Calculated properties

rhombohedral Ga$_{3}$Al$_{2}$As$_{4}$Sb (space group R3m, rhombohedral) by PBEsol+D3(BJ) (remark: doubtful: it includes the strain energy of another functional's geometry) => energy of formation -0.24 eV per atom
ScAu2Sb (space group P4/mmm) by HSE06 hybrid DFT => density of states within about 0.2 eV of the Fermi level 0.331 states/eV per atom, mean Fermi velocity 7.133 10⁵ m/s
BaSr3Mg2Sb3As (space group Cm) by r2SCAN meta-GGA => density 4.316 g/cm³, mean distance to the nearest neighbour 2.994 Å, lattice constant a 17.44 Å, lattice constant b 4.689 Å, lattice constant c 8.366 Å, β of the conventional cell 90.18 °
tetragonal ZrCo$_{2}$As$_{2}$ (space group I4/mmm, tetragonal) by MACE-MPA-0 (machine-learned potential) => shear modulus (Hill average) 22.19 GPa, Young's modulus (Hill average) 63.19 GPa, elastic constant C11 217.0 GPa, elastic constant C12 90.52 GPa, elastic constant C13 115.8 GPa, elastic constant C33 165.7 GPa
BiAlTe3 (space group P21/m) by DFT-LDA => energy of formation -0.19 eV per atom
CaF2 (space group Fm-3m) by GGA-PBEsol => mean lattice thermal conductivity at 300 K 8.793 W/(m K), mean lattice thermal conductivity at 300 K with a single isotope of each element 8.832 W/(m K) [lab value: thermal conductivity 9.71 W/(m K) (cubic, single crystal, 309 K)]
orthorhombic ordered Sn$_{0.25}$Ge$_{0.125}$Si$_{0.625}$ (space group Cmm2, orthorhombic) by r2SCAN+SOC => mean electron mass 0.32 electron masses
cubic Mo$_{7}$Ir (space group Pm$\bar{3}$, cubic) by OFR2 (remark: doubtful) => density of states within about 0.2 eV of the Fermi level 0.718 states/eV per atom
rhombohedral LiNO3 (space group R-3c, #167) by HSEsol => calculated band gap 5.26 eV
tetragonal InY$_{2}$AlN$_{4}$ (space group I$\bar{4}$, tetragonal) by vdW-DF3-opt2 => energy of formation -1.15 eV per atom
cubic MnGe$_{4}$ (space group Im$\bar{3}$m, cubic) by MACE-MPA-0 (machine-learned potential) => lowest optical phonon at the zone centre (negative if imaginary) -90.37 cm⁻¹
hexagonal SnZnSe$_{2}$ (space group P6$_{3}$mc, hexagonal) by vdW-DF2 (remark: without LO-TO splitting) => top optical phonon 209 cm⁻¹